Crystal, Space group, Functional, Result
Al₈Fe₁₇Ta₇, Fm3̄m, r2SCAN meta-GGA, largest atomic magnetic moment 2.85 Bohr magnetons; saturation magnetization 0.09 T; abs((N_↑ − N_↓)/(N_↑ + N_↓)) at EF 100 %; FM stabilisation energy against the most favourable competing order 12 meV per magnetic atom
inverse spinel nickel gallium oxide, Imma, r²SCAN+U+rVV10, largest atomic magnetic moment 1.68 Bohr magnetons; saturation magnetization 0.00 T; FM stabilisation energy against the most favourable competing order -6 meV per magnetic atom